1. β-Si₃N₄(0001) surface with 6.0 NH₂ and 6.0 NH groups per nm², N atom (in ClH7HfN3Si; bonded to 2 H, Si and Hf) of the adsorbed product of the step Hf-N-H* + SiH2Cl2 → Hf-N-SiH2Cl* + HCl (earlier: HfCl4 binds at N-H and loses Cl as HCl, then NH3 replaces the grafted group's Cl with NH2, releasing HCl (three times)), adsorbed at an areal density of 0.67/nm²: r2SCAN ΔSCF on r2SCAN+rVV10 geometries (remark: its lab check passed, but had no case like this; the product may have lower forms) N 1s core-level binding energy (CLBE, from the surface's pre-adsorption vacuum level, aligned to one measured peak) 401.99 eV, binding energy offset of the nitrogen 1s photoemission peak from the substrate's own peak 1.57 eV, ΔBE_initial(N 1s) vs. substrate peak 0.63 eV, screening component of the substrate-referenced nitrogen 1s binding-energy shift 0.94 eV
2. α-cristobalite SiO₂(101) with 4.9 Q³ silanols/nm², N atom (in C6H18HfN3OZn; bonded to 2 C, Zn and Hf) of the adsorbed product of the step Zn-O-H* + Hf(NMe2)4 → Zn-O-Hf(NMe2)3* + HNMe2 (earlier: ZnMe2 binds at O-H and loses Me as CH4, then H2O replaces the grafted group's Me with OH, releasing CH4), adsorbed at an areal density of 0.61/nm²: HSE06 ΔSCF on r2SCAN+rVV10 geometries (remark: its lab check passed, but had no case like this; the product may have lower forms) N 1s core-level binding energy (CLBE, from the surface's pre-adsorption vacuum level, aligned to one measured peak) 404.41 eV